Computed values

TiGeSi in Fdd2, no. 43, (100) face, 7.3 Å slab | DFT (PBE) | work function 3.97 eV
Ni2GeSi in P21/m | DFT (PBEsol) | density of states within about 0.4 eV of the Fermi level 0.315 states/eV per atom
CrB-type calcium monosilicide, (100) face, 4.5 Å slab | DFT-LDA | density of states within about 0.2 eV of the Fermi level 1.213 states/eV per atom
TiSnSe<sub>4</sub> in Pmn2<sub>1</sub>, no. 31, two-dimensional (2D) nanosheet, thickness 1 layer | rev-vdW-DF2 | work function 5.96 eV
GaAlSbP in P3m1 | DFT (PBEsol) | lattice constant a 4.087 Å | lattice constant c 6.778 Å | density 4.225 g/cm³ | mean distance to the nearest neighbour 2.450 Å | mean distance from P to its 4 nearest neighbours 2.440 Å | mean distance from Sb to its 4 nearest neighbours 2.601 Å
CsRbGeF<sub>6</sub> in F-43m, no. 216 | DFT (PBEsol) | mean electronic relative permittivity 1.992 | long-wavelength refractive index (mean over directions) 1.411 | birefringence (extraordinary less ordinary index) 0.000
NaCl (table salt), (110) face, 16.1 Å slab | DFT (PBE) | ionization potential 6.28 eV [observed: NaCl (Fm-3m): ionisation energy 8.54 eV (photoelectric threshold)]
W<sub>3</sub>VS<sub>8</sub> in Pmm2, no. 25 | PBE+D3(BJ) | lattice constant a 3.152 Å | lattice constant b 11.93 Å | lattice constant c 5.464 Å
Ga<sub>2</sub>AlP<sub>2</sub>As in P3m1, no. 156, neutral As-on-Ga antisite (next to 3 As and 1 P), supercell size: 24 atoms, reference: pure elements | PBEsol+D3 (remark: doubtful: it includes the strain energy of another functional's geometry) | defect formation energy 1.94 eV
rhombohedral molybdenum(IV) sulfide, two-dimensional (2D) nanosheet, layer count 2 | PBE+D3(BJ) (remark: doubtful) | electron affinity 4.15 eV [observed: MoS2 (P63/mmc): electron affinity 4 eV]
Rh (metallic rhodium), (311) face, 11.4 Å slab | r2SCAN+rVV10 | density of states within about 0.2 eV of the Fermi level 1.477 states/eV per atom
SrBaPbF<sub>6</sub> in P3m1, no. 156 | DFT (PBEsol) | shear modulus (Hill average) 26.75 GPa | Young's modulus (Hill average) 71.08 GPa | highest zone-centre vibration of the computed cell 322.7 cm⁻¹ | energy of mixing from SrBa2F6 and SrPb2F6 in the P-3m1 structure 2.124 meV/atom | Poisson's ratio (Hill average) 0.328 | longitudinal speed of sound in a polycrystal 4.255 km/s